Within HSE06 + SOC, the AlGaSb (Al content 31.25%)/AlGaSb (Al content 43.75%) heterojunction on a (001) GaSb substrate is found to have an electron barrier from the first layer into the second of 0.083 eV, a hole barrier from the first layer into the second of 0.053 eV, a calculated first layer's gap of 0.984 eV and a calculated second layer's gap of 1.120 eV.